Simulation summary

formula  system  functional  remark  result
a free-standing (111) film of 5 cation layers cut from monoclinic (P21/c) Hf0.5Zr0.5O2  Hf and Zr in alternate planes, with 4 × (O replaced by 2 F) on each face per 49 Å² cell  r2SCAN+rVV10  not checked against measurements  mean cation Bader charge in cation layer 1 (counted from the face with the higher vacuum level) 2.75 e; mean cation Bader charge in cation layer 2 (counted from the face with the higher vacuum level) 2.67 e; mean cation Bader charge in cation layer 3 (counted from the face with the higher vacuum level) 2.66 e; mean cation Bader charge in cation layer 4 (counted from the face with the higher vacuum level) 2.66 e; mean cation Bader charge in cation layer 5 (counted from the face with the higher vacuum level) 2.75 e
M-phase (P21/c) HfO2 (001) film with 6 layers of metal ions and vacuum on both sides  peroxide-type oxygen adsorption on both sides, 1 O per side per 26 Å² cell  r2SCAN+rVV10  not checked against measurements  mean cation Bader charge in cation layer 1 (counted from the surface, mean of both faces) 2.61 e; mean cation Bader charge in cation layer 2 (counted from the surface, mean of both faces) 2.65 e; mean cation Bader charge in cation layer 3 (counted from the surface, mean of both faces) 2.65 e